Calculated properties

| Formula | Space group | System | Theory | Remark | r2SCAN dissociative adsorption energy of H2 (adjacent fragments) [eV] |
|---|---|---|---|---|---|
| rhombohedral Mn3CrSe6 | #148 | (11-26) surface plane | r2SCAN | on (11−26), next to Mn | 1.79 |
| Ag2ZnSiTe4 | I-42m | (110) surface | r2SCAN | on (110), next to Ag, Te and Zn | 0.13 |
| scheelite-type samarium orthovanadate | - | (001) surface plane | r2SCAN | on (001), next to O, Sm and V | 0.76 |
| AlB2-type manganese diboride | - | (10-11) surface plane | r2SCAN | on (10−11), next to B | -1.08 |